Calculated properties

1. ordered ZnS0.5Se0.375Te0.125 [P3m1]: hybrid DFT (HSE06) length of lattice vector a 3.973 Å, unit cell dimension c 25.98 Å
2. MoW3Ta3 [Cm], substitutional Re impurity at the W site (site 1 of 3), 1 in 12: PET-MAD-S 1.6 (machine-learned potential) substitution energy -0.17 eV
3. H4MnAs3NS6 [R3]: optPBE-vdW maximum site-projected spin moment 4.255 μB
4. Au3CuNi10Ir2 [Pmmm]: SevenNet-l3i5 (machine-learned potential) formation energy from the elements 0.14 eV atom⁻¹
5. LiNbO3-type ZnTiO3 [R3c], Re substituting for Zn, 1 in 8: DFT (PBEsol) (remark: doubtful: two programs disagree under PBEsol) maximum site-projected spin moment 0.722 μB
6. CoOsF6 [R-3], (11-20) surface, 13.0 Å film: hybrid DFT (HSE06) maximum site-projected spin moment 2.732 μB
7. Ir5Ru9 [P3m1]: hybrid DFT (HSE06) electronic density of states near the Fermi level (within about 0.4 eV) 0.677 states/eV per atom
8. AlCu2Ta [P4mm], neutral Al vacancy defect, 32-atom cell, from the pure elements: hybrid DFT (HSE06) (remark: doubtful: it includes the strain energy of another functional's geometry) ΔE_f 2.85 eV
9. Ni3IrSe8 [P-3m1]: vdW-DF-cx (remark: doubtful: it includes the strain energy of another functional's geometry) formation energy from the elements -0.30 eV atom⁻¹
10. Al3V5(100) [I-4m2], 9.2 Å film: PET-OMAD-S (machine-learned potential) surface energy σ 2.22 J m-2
11. Al5CoTi [P4/mmm]: DFT (r2SCAN) volume 15.0 A^3/atom
12. Pd3MoHf4(110) [P4/mmm], 9.2 Å film: DFT (PBEsol) work function Φ 4.11 eV
13. PdCu3 [I4/mmm], (100) surface, 9.2 Å film: HISS+SOC calculated VBM–CBM gap 0.00 eV; vs measured: bulk PdCu3 (Fm-3m): band gap 0 eV (a metal, no gap)
14. Al3LaO6 [C2/c], substitutional Hf impurity at the La site, 1 in 4: DFT (r2SCAN) calculated largest eigenvalue gap in the neighborhood of the Fermi level 4.067 eV, calculated occupied-unoccupied gap 0.210 eV
15. ZnTe [F-43m], As substituting for Zn, 1 in 27: DFT (PBEsol) (remark: doubtful: the moment doesn't fit the electron count, so bands are partly filled on this k-mesh) net μ_spin per cell 0.750 μB, maximum site-projected spin moment 0.194 μB
16. NbPd8, (100) film, about 8 Å thick ({110} on the underlying cubic axes), with Ag for the outermost Pd: hybrid DFT (HSE06) calculated VBM–CBM gap 0.00 eV